PBEsol gives Zr_Ti (14-fold site) in Sn1 Ti2 (P63/mmc) (1 out of 24) a substitution energy of -0.25 eV. r2SCAN gives Pb_In in Cu1 Hf1 In1 Se3 (Cmcm) (1 out of 6) a substitution energy of 0.68 eV.